Calculated properties

Formula & Symmetry & Case & Functional & Remark & Result \\
\hline
2×1-reconstructed Si(100) slab with both atoms of every dimer singly H-terminated & - & O atom (in ClMoO2; bonded to Mo; one of 2 alike) of the adsorbed product of the step Si-H* + MoO2Cl2 → Si-MoO2Cl* + HCl, areal coverage of 0.85 per square nanometer & r²SCAN ΔSCF on r²SCAN+rVV10 geometries & not checked against measurements; the product may have lower forms & initial-state part of the O 1s shift (relative to O bonded to Mo in gaseous MoO2Cl2) -0.81 eV \\
D513 Ni2Al3(11-20) / 7.4 O atoms per nm² / D513 Ni2Al3(11-20) junction & - & bottom layer named first, in-plane close-packed directions parallel & DFT (PBEsol) & the same calculation in r2SCAN missed its lab check; an idealized interface; a lower structure may exist & work of separation (at the weakest cut) 2.88 J/m² \\
Zr2Si & I4/mcm & Zr on Si's site & RPBE + dilute-defect thermodynamics & not checked against measurements & effective formation energy at low temperature (stoichiometric crystal) 3.20 eV \\
β-silicon nitride & - & Ir interstitial (Irᵢ), spin magnetic moments of 0 and 1 μB in charge states -1 and -2, respectively & HSE06 + one-dimensional multiphonon theory & one charge is never the lowest (negative U); other routes probably dominate; such values missed their lab check badly, and real capture can be far faster & direct multiphonon capture cross-section at 300 K (electron capture at charge -1) 5.8e-22 cm²; direct multiphonon capture cross-section at 150 K (electron capture at charge -1) 1.4e-24 cm²; direct multiphonon capture cross-section at 450 K (electron capture at charge -1) 6.3e-21 cm²; direct multiphonon capture coefficient at 300 K (electron capture at charge -1) 8e-15 cm³/s; activation energy of the capture cross-section near 300 K (electron capture at charge -1) 0.18 eV \\